DFT results

Task: estimate the ωB97X-D3(BJ) result for the transition state of the gas-phase protolysis Al(CH3CH(CH3)O)(CH3)(OH) + H2O → Al(CH3CH(CH3)O)(OH)2 + CH4 (singlet reaction channel).
Answer: H-C distance (forming bond) 1.49 Å and H-C Mayer bond order (forming bond) 0.37

Task: estimate the ωB97X-D3(BJ) result for the transition state of the gas-phase protolysis Ru(CH3)Cp(CO)2 + HBr → RuCpBr(CO)2 + CH4 (singlet path, step 1 of 2).
Answer: H-C distance (bond that the reaction forms) 1.40 Å and H-C Mayer bond order (bond that the reaction forms) 0.35